{"formula": "amorphous In-Zn-O with In:Zn = 5:1", "case": "O atom (bonded to 4 In; 2.96 Å from the defect) at interstitial H (charge -1; as H on metal; nearest metals In at 1.8 Å, In at 2.6 Å, In at 2.7 Å, In at 3.0 Å and In at 3.1 Å)", "xc": "LAK on r2SCAN geometries", "remark": "such values missed their lab check; a learned potential made the glass; usually not the lowest form at this charge", "nuclear quadrupole coupling constant C_Q of ¹⁷O [MHz]": -1.73}
{"formula": "vacancy-compensated Al-doped Pca2₁ HfO2, Al on 6.25% of cation sites and vacancies on 1.56% of O sites", "case": "coherent with the (001) plane of the polar phase at +1% biaxial strain, in its own most stable orientation, one SQS supercell (Hf30Al2O63)", "xc": "r2SCAN+rVV10", "cell volume divided by the number of cation sites [Å³]": 33.13, "σin-plane, mean (+ tensile, − compressive) [GPa]": 2.3}